With r²SCAN+rVV10, we obtain for the (11-2) monoclinic La6As3PS2 surface in C2/m, monoclinic (La6As3PS2 termination above La6As3PS2) a work function φ of 2.84 eV. Calculations on the (110) tetragonal pentatungsten trisilicide surface in I4/mcm, tetragonal (2 Si termination above 2 W) with r²SCAN yield a work function φ of 4.78 eV. With r²SCAN, we obtain for the (100) cubic In2Y6N surface in Fm-3m, cubic (Y4N termination above Y2In2) a work function φ of 3.09 eV. With r²SCAN, we obtain for the (101) orthorhombic Pd2YGe surface in Pnma, orthorhombic (Y termination above Y and Pd2Ge) a work function φ of 3.18 eV.